Within Boltzmann equation in r2SCAN, rutile MgF2 is found to have a share of the lattice thermal conductivity that is tunnelling between modes at 300 K by the Boltzmann equation in r2SCAN of 2.00 %, a ratio of the best direction's lattice thermal conductivity to the worst's at 300 K by the Boltzmann equation in r2SCAN of 1.60, a lattice thermal conductivity in its worst direction at 300 K by the Boltzmann equation in r2SCAN of 18.68 W/(m K), a mean width of the phonons, as a share of their frequency, at 300 K by the Boltzmann equation in r2SCAN of 1.20 % and a mean lattice thermal conductivity in r2SCAN at 300 K of 22.4 W/(m K). When MgF2 (P42/mnm) is measured, the thermal conductivity is 14.6 W/(m K) (polycrystal, Irtran 1).